Simulation summary

Calculations on a Co interstitial defect in zinc-blende GaAs (charge +1, spin 1, about Td symmetry, nucleus: As with 4 Ga at 2.41 to 2.46 Å, 4.98 Å from the atom with the most spin, mean of 4 alike) with DD-PBE0 on HSE06 geometries (remark: the isotropic part lacks core polarization) yield a Fermi contact hyperfine constant of ⁷⁵As of -2.22 MHz and a ⁷⁵As anisotropic hyperfine constant b (A∥ = a + 2b) of 0.00 MHz.